Cd₇Se₆Te [No. 119], selenium-site phosphorus (P_Se) (site 2 of 3), 1/12 substitution by DFT-r2SCAN (remark: doubtful) => cell spin magnetic moment 0.408 Bohr magnetons, highest spin magnetic moment among all atomic sites 0.162 Bohr magnetons
alpha-NiMoO4 [C2/m], Co substituting for Mo (site 2 of 2), 1 in 4 by DFT-PBEsol => cell spin magnetic moment 10.94 Bohr magnetons, highest spin magnetic moment among all atomic sites 2.102 Bohr magnetons